Calculated properties

We ran r²SCAN+SOC on the (11-20) surface plane of AlZnPdBa (space group R3m, no. 160) (10.9 Å thick) and found that its work function is 2.73 eV. We ran r²SCAN+D3(BJ) on the (10-11) surface plane of AlB2-type YB2 (11.4 Å thick) and found that its density of states within about 0.2 eV of the Fermi level is 0.339 states/eV per atom.